First-principles data

According to HSE06 hybrid DFT, Ta substituting for Mn (next to 7 Al and 5 Mn) in gamma2-Mn5Al8 (R3m) (1 in 10) has an electronic density of states near the Fermi level (within about 0.4 eV) of 0.359 states/eV per atom, a spin polarisation near the Fermi level of -13.52 %, a total spin moment per cell of 29.37 Bohr magnetons and a maximum spin magnetic moment on a single atom of 3.800 Bohr magnetons.